Computed values

Au on Si's site next to interstitial Cr in diamond cubic Si [Fd-3m] (charge 0, spin 3/2, about C3v symmetry, nucleus: Si with 4 Si at 2.36 Å, 6.07 Å from the atom with the most spin, mean of 6 alike) was studied in DD-PBE0 on HSE06 geometries (remark: may be spin-contaminated; sensitive to the k-mesh; the isotropic part lacks core polarization), where its A_iso(²⁹Si) equals 5.03 MHz and its anisotropic ²⁹Si hyperfine constant b (A∥ = a + 2b) equals 0.89 MHz. Within LAK on r2SCAN geometries, a Ga atom (bonded to 4 O; 2.39 Å from the defect) at interstitial H (charge +1; as a hydroxyl; nearest metals Ga at 2.4 Å, Zn at 2.6 Å, Ga at 2.6 Å, Zn at 3.1 Å and Ga at 3.1 Å) in amorphous oxide of Ga and Zn in the atomic ratio 5:1 (remark: such values missed their lab check; a learned potential made the glass; includes a lasting rearrangement of the glass) is found to have a ⁷¹Ga C_Q of 27.5 MHz. monoclinic HfO₂, space group P21/c, doped with barium (6.25% of cation sites) and containing 3.12% compensating oxygen vacancies (in-plane cell vectors of the polar phase's (001) plane scaled by 0% biaxial strain, own orientation of lowest energy, one special quasi-random Hf₃₀Ba₂O₆₂ cell) was studied in r2SCAN (remark: not checked against measurements), where its ΔE vs. polar Pca21 film equals 12.7 meV per formula unit. Within HSE06 on r2SCAN+rVV10 geometries, wurtzite Al0.75Sc0.25N with Mg on 8.33% of the cation sites and Si on 8.33% of the cation sites (stress-free, one quasi-random Al28Sc12Si4Mg4N48 cell, lowest unconstrained path found for polarization reversal in 48 formula units) (remark: not checked against measurements) is found to have an energy barrier for polarization reversal of 65.8 meV per formula unit. Within HSE06, an O atom (bonded to 1 Si at 1.59 Å and 1 Hf at 1.98 Å with an angle of 144°; 4.5 Å from the defect's centre; 1.3 Å into the amorphous SiO2 from the interface) at an O vacancy (charge 0; 0.6 Å into the amorphous SiO2 from the interface) in a stack of amorphous SiO₂ with a monoclinic HfO₂(001) overlayer (remark: one small model of the interface) is found to have a ground-state intrinsic atomic orbital (IAO) charge on the oxygen atom of -0.84 e. Within r2SCAN, an O atom (bonded to 1 In and 2 Ga; 3.33 Å from the defect) at an O vacancy with one H 4.6 Å away (charge +1; as H on metal; the missing O was bonded to 1 In and 3 Zn; the metals nearest to the vacant site are Zn at 1.9 Å, Zn at 2.3 Å, In at 2.6 Å, Zn at 2.9 Å and Ga at 3.2 Å) in amorphous phase of InGaZnO₄ (270 K/ps quench) (remark: such values missed their lab check; a learned potential made the glass; includes a lasting rearrangement of the glass) is found to have an oxygen-17 quadrupolar coupling C_Q of 4.93 MHz and a quadrupolar asymmetry parameter ηQ of 0.73. Within r2SCAN, an O atom (bonded to 3 In at 2.13 to 2.26 Å) in amorphous In₂O₃ (a-In₂O₃) (quenched, defect-free, sample ID 5) (remark: such values missed their lab check; a learned potential made the glass; the sign means little, as η is near 1) is found to have an oxygen-17 quadrupolar coupling C_Q of 2.96 MHz and a quadrupolar asymmetry parameter ηQ of 0.95. An O atom (neighbours Zn at 1.98 Å (which has 4 O), In at 2.05 Å (4 O), In at 2.22 Å (6 O); 2.28 Å from the defect) at an O vacancy (charge +2; the missing O was bonded to 3 In and 1 Zn; nearest metals Zn at 2.1 Å, In at 2.2 Å, In at 2.4 Å, In at 2.6 Å and In at 3.5 Å) in amorphous 2:1:3 indium-gallium-zinc oxide was studied in r2SCAN ΔSCF (remark: not checked against measurements; a learned potential made the glass; includes a lasting rearrangement of the glass; without the cell's charged background, about 0.2 eV higher per unit of positive charge), where its O 1s chemical shift in binding energy, referenced to the average of all O sites in the defect-free film equals 0.39 eV. Within r2SCAN, an extra Sc atom in amorphous sp²-bonded BN (charge +2, mean over cells' lowest sites) (remark: this method missed its lab check; the glass is a bond-switching model; charge or spin leaves the guest in some cells; the guest binds to a flaw of the glass in some cells) is found to have a nearest-neighbor distance of Sc of 2.15 Å. Within r2SCAN+rVV10//rev-vdW-DF2, SiCl₂I* → SiCl₂* + I* on Si/Ti-terminated Ti₅Si₃(0001) (remark: the same calculation in rev-vdW-DF2 missed its lab check; run without spin, with rev-vdW-DF2's change with spin added; the program warned about an electronic state) is found to have an activation barrier relative to the adsorbed reactant of 0.74 eV. Ir on Ga's site in zinc-blende GaAs [F-43m] (net spin 1 μB at charge +1 and 2 μB at charge 0) was studied in DD-r2SCAN (remark: the spin is unsure), where its (+/0) charge transition level above the VBM equals 0.54 eV and its donor ionization energy (+/0) equals 0.80 eV. Within r2SCAN ΔSCF on r2SCAN+rVV10 geometries, a surface O atom (bonded to H and Hf, and to Hf of the adsorbate; accepting an H bond from O, donating an H bond to O; 2.5 Å below the adsorbate-free surface's top heavy atom; one of 2 alike) beside the adsorbed product of the step O-H* + O-Hf(NMe2)3* → (O)2Hf(NMe2)2* + HNMe2 (earlier: Hf(NMe2)4 binds at O-H and loses NMe2 as HNMe2) on a-HfO₂ (6.7 OH/nm²) (adsorbate coverage of 0.84 per nm²) (remark: its lab check passed, but had no case like this; one small patch, and a learned potential made the glass; the product may have lower forms) is found to have an O 1s core ionization energy (relative to the vacuum level of the surface with no adsorbate, calibrated using one experimental peak) of 535.91 eV, an EB(O 1s) − EB(substrate O 1s) of 1.57 eV, an O 1s initial-state shift vs. the substrate line of 0.76 eV and a screening component of the substrate-referenced oxygen 1s binding-energy shift of 0.81 eV. acid hydrolysis of the Ge–N bond by aqueous H₃O⁺ in the GeF₃-NHGe(OH)₃ cluster model of an oxidized germanium nitride surface (with 3 extra explicit water molecules and 1 M etchant, via an associative route) was studied in LC-ωPBE-D3(BJ)/SMD//B3LYP-D4 (remark: this method missed its lab check; probably too high, as the hydronium must stay beside the bond), where its ΔG(INT4) vs. separated reactants (adduct, 25 °C) equals -34.3 kJ/mol, its free energy of TS5 (Ge-N bond breaking) at 25 °C with respect to the separated reactants equals 19.5 kJ/mol and its relative Gibbs energy of the post-reaction complex (25 °C, separated reactants as zero) equals -35.4 kJ/mol. The band of the Mo-Cl stretch of Cl bonded to Mo (mixed with the skeletal bend at Mo bonded to Cl and three O; one mode per cell) at the reacting site after the step O-H* + MoO2Cl2 → O-MoO2Cl* + HCl on Si0.5Ge0.5(100), with OH on each dimer's Si and H on its Ge, on alternate sides of the row (1.2 nm² cell) was studied in rev-vdW-DF2 (remark: one random arrangement of the alloy; the product may have lower forms), where its ν̃_harm equals 443 cm⁻¹. Within HSE06, Pt replacing Ga (Pt_Ga) in wurtzite gallium(III) nitride (defect charge -1, spin magnetic moment 2 μB) (remark: its small supercell probably lowers the symmetry) is found to have a minimum platinum–nitrogen separation r_min of 2.09 Å, a radial force constant of the shortest Pt–N pair of 6.2 eV/Å², a d(Pt–N) for the 2nd–4th nearest N atoms of 2.17 Å and a bond-stretching force constant between platinum and each of its 2nd to 4th closest nitrogen atoms of 6.1 eV/Å². the aqueous [Co(C₃H₄N₂)₂(OH)(H₂O)₂]⁺ ion (trigonal bipyramidal, quartet, ligand bound by 2 ring N, protonated at ring N ×2; ligand, in any protonation state: imidazole) was studied in B3LYP-D4/C-PCM with no outer waters, where its Co–N_ring bond distance equals 2.047 Å, its cobalt–hydroxide bond length equals 1.915 Å, its shortest bond distance between cobalt and an aqua ligand equals 2.183 Å and its length of the longest cobalt–water bond equals 2.347 Å.